{"compound": "MgCd₃Se₂Te₂", "space_group": "P3m1", "method": "PET-OMat-S (machine-learned potential)", "elastic stiffness constant C44 [GPa]": 11.93, "Poisson's ratio (Hill)": 0.342, "speed of sound (longitudinal, polycrystalline) [km s⁻¹]": 3.413, "aggregate shear-wave velocity V_S [km s⁻¹]": 1.672, "elastic Debye temperature θ_D [K]": 175.1}